Compound	System	Functional	Remark	Result
the gas-phase reaction Rh(acac)(cod) → Rh(cyclo[CH2CH2CHCHCH2CHCHCH])(acac) + H	acac: acetylacetonate, cod: 1,5-cyclooctadiene	a collision-limit estimate on ωB97M-V//PBE0-D3(BJ) with Lindemann falloff	not checked against measurements	upper bound on the rate constant as log10(k/s⁻¹), 300 °C, 100 Pa N$_2$ -16.2
reactant complex of the gas-phase oxidative addition Rh(acac)(CO) + CH3CH2I → Rh(C2H5)(acac)I(CO)	singlet; acac: acetylacetonate	PW6B95-D3(BJ)//ωB97X-D3(BJ)	not checked against measurements	ΔH(298 K) relative to separated reactants -113.9 kJ mol⁻¹
gas-phase ion-pair formation e⁻ + FeCp(SiH3)(CO)2 → FeCp(SiH3)(CO)⁻ + CO⁺ + e⁻	-	B2GP-PLYP-D3(BJ)//ωB97X-D3(BJ)	not checked against measurements; the double hybrid and the other functionals disagree; spin-contaminated	0 K thermochemical threshold energy 15.91 eV
an O vacancy near the interface of amorphous Al2O3 on amorphous InGaZnO4	2.4 Å into the amorphous InGaZnO4 from interface 1, total charge +2, reaction: H in the O vacancy + H on a nearby anion → the vacancy + H2	r2SCAN	one path at one site in one model; the reactants have a lower arrangement; only H's modes are counted, with one too many at the saddle; not checked against measurements	zero-point energy correction to the forward activation energy, with hydrogen -0.113 eV; zero-point energy correction to the forward activation energy, with deuterium -0.080 eV; ΔZPE of the reverse barrier with hydrogen -0.021 eV; ZPE(transition state) − ZPE(final state) for deuterium -0.015 eV; ZPE correction to the reaction energy (H) -0.093 eV; zero-point energy correction to the reaction energy, with deuterium -0.066 eV